First-principles data

langasite-type ZrGa5La3O14 was studied in HSE06, where its computed least direct gap equals 5.64 eV and its computed band gap with spin-orbit coupling equals 5.57 eV.
barium indium oxide (Ba4In2O7) in P2_1/c was studied in HSE06, where its computed least direct gap equals 3.73 eV.
YSc3O6 in P21/m was studied in r²SCANh, where its computed least direct gap equals 4.06 eV, its density equals 4.64 g/cm³ and its energy above competing phases equals 44 meV/atom.
AlZnON in Pmc2_1 was studied in HSE06, where its computed least direct gap equals 3.87 eV.
Ti3GeO8 in P2/m was studied in HSEsol, where its computed least direct gap equals 3.25 eV, its computed band gap with spin-orbit coupling equals 3.25 eV, its density equals 4.84 g/cm³ and its energy above competing phases equals 21 meV/atom.
ZrOTe in P4/nmm was studied in HSE06+D3, where its computed least direct gap equals 1.32 eV, its density equals 7.05 g/cm³ and its energy above competing phases equals 4 meV/atom.
In experiments on KCaF3 (Pnma), the band gap is 10.86 eV. Within HSE06, potassium calcium fluoride (KCaF3) in Pnma is found to have a computed least direct gap of 9.00 eV.
dolomite-type SrSnB2O6 in R-3 was studied in HSE06, where its computed least direct gap equals 6.33 eV, its computed band gap with spin-orbit coupling equals 5.80 eV, its density equals 4.51 g/cm³ and its energy above competing phases equals -15 meV/atom.
AlZnAsS in Pmn2_1 was studied in r²SCANh, where its computed least direct gap equals 2.74 eV, its computed band gap with spin-orbit coupling equals 2.70 eV, its density equals 3.91 g/cm³ and its energy above competing phases equals 3 meV/atom.
Within HSE06, HfB2O5 in P2_1/c is found to have a computed least direct gap of 6.42 eV.
Within HSE06, BeCsSbSe3 in Cmc2_1 is found to have a computed least direct gap of 1.38 eV.
Within HSE06, hexagonal SmPO4 (remark: 4f levels left out) is found to have a computed least direct gap of 7.16 eV.
Within HSE06, Tl2Li2GeTe4 in Fmm2 is found to have a computed least direct gap of 1.02 eV and a computed band gap with spin-orbit coupling of 0.81 eV.
perovskite ZnKF3 was studied in HSE06, where its computed least direct gap equals 8.07 eV.
ordered Mg0.5Cd0.5O in R-3m was studied in HSE06, where its computed least direct gap equals 3.42 eV.
Within HSE06, thallium phosphide (TlP5) in Pmc2_1 is found to have a computed least direct gap of 1.88 eV.